Calculated properties

formula & system & theory & remark & Φ$_{Bn}$(P↑) − Φ$_{Bn}$(P↓), averaged over both interfaces [eV] \\
\hline
a shorted capacitor of polar (Pca21) Hf0.5Zr0.5O2 (001) between W(110) electrodes & 8 cation planes thick, ordered alloy, bcc W strained to fit the film, abrupt single-domain model, polarization counted from cubic fluorite, with Ti in place of the metal of the electrode's first plane at its top interface & TASK on r2SCAN+rVV10 geometries & not checked against measurements; a band edge is near the Fermi level in r2SCAN+rVV10, so carriers may spill into the film; electrons in the film probably pin an interface's barrier & -0.95 \\